With HSE06 on r²SCAN+rVV10 geometries, we obtain for polar orthorhombic (Pca21) HfO2 with Ce on 6.25% of the cation sites ((001) film at 0% biaxial strain, one quasi-random Hf30Ce2O64 cell) (remark: not checked against measurements) a theoretical bandgap (counting any defect levels) of 4.01 eV.